According to r2SCAN, Zr2Ni2Si3 (C2/m) has a shear modulus of 77 GPa and a Young's modulus of 195 GPa.
At the r2SCAN+rVV10 level, Sc3SiTe2 (C2/m, monoclinic) shows a shear modulus of 46 GPa and a Young's modulus of 114 GPa.